Computed values

O vacancy with added H near the amorphous Al2O3/amorphous InGaZn4O7 interface (1.9 Å from interface 1 on the amorphous Al2O3 side) was studied in DFT-r2SCAN (remark: one site in one model; the passivant doesn't stay bonded at the defect; this method missed its lab check), where its bond length O-H (q = +3) equals 0.993 Å, its harmonic wavenumber of the O-H stretching vibration for charge state +3 equals 3159 cm^-1, its anharmonic O–H stretch-mode frequency at charge state +3 equals 2799 cm^-1, its O-D stretch frequency in the harmonic approximation, charge state +3 equals 2300 cm^-1 and its anharmonic O–D stretching-mode wavenumber (q = +3) equals 2113 cm^-1.
Within DFT-r2SCAN, an O dangling bond (backed by one Si) with added H near the interface of SiO2 on Si(110) (5.8 Å from interface 1 on the amorphous SiO2 side) (remark: one site in one model; this method missed its lab check) is found to have a bond length O-H (q = 0) of 0.960 Å, a harmonic wavenumber of the O-H stretching vibration for charge state 0 of 3857 cm^-1, an anharmonic O–H stretch-mode frequency at charge state 0 of 3689 cm^-1, an O-D stretch frequency in the harmonic approximation, charge state 0 of 2808 cm^-1 and an anharmonic O–D stretching-mode wavenumber (q = 0) of 2718 cm^-1.